Calculated properties

C15 Pt2Sr, Ba dopant on a Sr site, 1 in 8 by r2SCAN meta-GGA -> substitution energy 0.3 eV
trigonal Te (space group P3221), Bi substituting for Te, 1 in 27 by PBE+D3 (remark: doubtful) -> substitution energy -0.3 eV